GaPtNiCa2 (space group Imm2), 1.5 GPa by r2SCAN+rVV10 -> atomic volume 19.5 Å^3/atom
NiYP (space group P6_3/mmc) by TPSS -> atomic volume 16.7 Å^3/atom
YTe2 (space group P4/nmm) by PET-MAD-S 1.6 (machine-learned potential) -> atomic volume 29.2 Å^3/atom
Pb3Ge2Si (space group Imm2) by PET-MAD-S 1.6 (machine-learned potential) -> atomic volume 31.2 Å^3/atom
CuYBaSe3 (space group Cmcm), (001) in-plane biaxial strain of -3% by PET-MAD-S 1.6 (machine-learned potential) -> atomic volume 24.8 Å^3/atom
ScZrRuCo (space group P4mm) by HSE06 -> atomic volume 16.1 Å^3/atom
CoTi3 (space group Immm) by AM05 -> atomic volume 14.3 Å^3/atom
BaZnAsH (space group P3m1) by MACE-MPA-0+D3(BJ) (machine-learned potential) -> atomic volume 20.3 Å^3/atom